DFT results

* Ca₃SnGe₅P₆ (space group Cm, monoclinic): DFT-LDA (remark: doubtful: it includes the strain energy of another functional's geometry) mixing energy relative to CaGe₂P₂ and CaSn₂P₂ in the R3̄m structure 7.079 meV per atom